Computed values

Calculations on Tc at the Hf position in monoclinic HfO₂ (net magnetization 0 μB (q = +3), 1 μB (q = +2)) with HISS yield a mass-weighted displacement ΔQ between the charge states (+3/+2) of 2.33 amu^½ Å and a largest displacement of an atom between the charge states (+3/+2) of 0.16 Å.